DFT results

With r²SCAN, we obtain for LiVOsSn [No. 216] (cell parameters taken from LiNbOsSn) a shear modulus (Hill average) of 34.93 GPa, a Young's modulus (Hill average) of 95.78 GPa, an elastic constant C11 of 179.4 GPa, an elastic constant C12 of 96.07 GPa and an elastic constant C44 of 31.04 GPa. Calculations on ordered In₀.₄Al₀.₆As₀.₂P₀.₈ [No. 160] with PET-MAD-S 1.6 (machine-learned potential) yield a shear modulus (Hill average) of 37.05 GPa, a Young's modulus (Hill average) of 94.60 GPa, an elastic constant C11 of 125.2 GPa, an elastic constant C12 of 45.79 GPa, an elastic constant C13 of 37.80 GPa and an elastic constant C33 of 142.1 GPa. With SevenNet-0 (machine-learned potential), we obtain for TaW₄Ru₄ [No. 139] a shear modulus (Hill average) of 25.99 GPa, a Young's modulus (Hill average) of 75.78 GPa, an elastic constant C11 of 340.5 GPa, an elastic constant C12 of 286.7 GPa, an elastic constant C13 of 295.4 GPa and an elastic constant C33 of 298.5 GPa. With PET-OMat-S (machine-learned potential), we obtain for Mn₂Cu₃Al [No. 99] a shear modulus (Hill average) of 45.68 GPa, a Young's modulus (Hill average) of 120.5 GPa, an elastic constant C11 of 157.3 GPa, an elastic constant C12 of 67.97 GPa, an elastic constant C13 of 106.3 GPa and an elastic constant C33 of 123.8 GPa. With SevenNet-0 (machine-learned potential), we obtain for Fe3Pt12Cu [P4/mmm] (remark: not the ground state) a shear modulus (Hill average) of 55.12 GPa, a Young's modulus (Hill average) of 153.7 GPa, an elastic constant C11 of 284.6 GPa, an elastic constant C12 of 221.2 GPa, an elastic constant C13 of 218.3 GPa and an elastic constant C33 of 285.1 GPa. Calculations on Fr₃HBr₂ [No. 164] (cell parameters taken from Fr₃HCl₂) with PET-MAD-S 1.6+D3(BJ) (machine-learned potential) yield a shear modulus (Hill average) of 5.64 GPa, a Young's modulus (Hill average) of 14.88 GPa, an elastic constant C11 of 17.72 GPa, an elastic constant C12 of 7.57 GPa, an elastic constant C13 of 13.79 GPa and an elastic constant C33 of 26.66 GPa. With PET-OMat-S (machine-learned potential), we obtain for ZrTaGaC [No. 187] a shear modulus (Hill average) of 92.98 GPa, a Young's modulus (Hill average) of 230.8 GPa, a highest zone-centre vibration of the computed cell of 637.3 cm⁻¹, an energy relative to the P-3m1 order with 0% unlike pairs of 9.220 meV/atom, a Poisson's ratio (Hill average) of 0.241 and a longitudinal speed of sound in a polycrystal of 5.394 km/s. With MACE-MPA-0 (machine-learned potential), we obtain for Cr3B2 [P4/mbm] a shear modulus (Hill average) of 201.2 GPa, a Young's modulus (Hill average) of 495.5 GPa, an elastic constant C11 of 582.2 GPa, an elastic constant C12 of 166.6 GPa, an elastic constant C13 of 198.0 GPa and an elastic constant C33 of 481.4 GPa. Calculations on V₆GaPt [No. 200] with MACE-MPA-0 (machine-learned potential) yield a shear modulus (Hill average) of 68.14 GPa, a Young's modulus (Hill average) of 178.0 GPa, an elastic constant C11 of 246.9 GPa, an elastic constant C12 of 106.5 GPa, an elastic constant C44 of 66.82 GPa and a Poisson's ratio (Hill average) of 0.306. Calculations on HfRhCuZn [No. 119] with PET-OMat-S (machine-learned potential) yield a shear modulus (Hill average) of 27.57 GPa, a Young's modulus (Hill average) of 77.98 GPa, an elastic constant C11 of 155.5 GPa, an elastic constant C12 of 152.2 GPa, an elastic constant C13 of 136.5 GPa and an elastic constant C33 of 208.7 GPa. Calculations on Hg2STe [Pmc21] with GGA-PBEsol yield a shear modulus (Hill average) of 13.60 GPa, a Young's modulus (Hill average) of 37.33 GPa, a Poisson's ratio (Hill average) of 0.372, a longitudinal speed of sound in a polycrystal of 2.928 km/s, a transverse speed of sound in a polycrystal of 1.320 km/s and an elastic Debye temperature of 142.9 K. Calculations on FePt₄Co₄ [No. 139] with PET-OMat-S (machine-learned potential) yield a shear modulus (Hill average) of 87.26 GPa, a Young's modulus (Hill average) of 212.2 GPa, an elastic constant C11 of 256.8 GPa, an elastic constant C12 of 21.74 GPa, an elastic constant C13 of 91.96 GPa and an elastic constant C33 of 194.9 GPa. With LDA, we obtain for HfMnIrGe [No. 216] (cell parameters taken from TiMnIrGe) a shear modulus (Hill average) of 124.8 GPa, a Young's modulus (Hill average) of 335.9 GPa, an elastic constant C11 of 539.3 GPa, an elastic constant C12 of 274.6 GPa and an elastic constant C44 of 120.0 GPa. With SevenNet-0 (machine-learned potential), we obtain for HoSb2O4Cl [P4/mmm] a shear modulus (Hill average) of 30.32 GPa, a Young's modulus (Hill average) of 79.82 GPa, an elastic constant C11 of 163.2 GPa, an elastic constant C12 of 94.47 GPa, an elastic constant C13 of 33.33 GPa and an elastic constant C33 of 78.30 GPa. Calculations on Rb4HfO4 [I-42m] with SevenNet-0+D3(BJ) (machine-learned potential) yield a shear modulus (Hill average) of 7.91 GPa, a Young's modulus (Hill average) of 19.56 GPa, an elastic constant C11 of 54.43 GPa, an elastic constant C12 of 6.60 GPa, an elastic constant C13 of 2.87 GPa and an elastic constant C33 of 10.43 GPa. With PET-OMat-S (machine-learned potential), we obtain for Sc3Ni2Hg [P4/mmm] a shear modulus (Hill average) of 42.36 GPa, a Young's modulus (Hill average) of 110.4 GPa, an elastic constant C11 of 148.4 GPa, an elastic constant C12 of 65.05 GPa, an elastic constant C13 of 66.40 GPa and an elastic constant C33 of 146.1 GPa.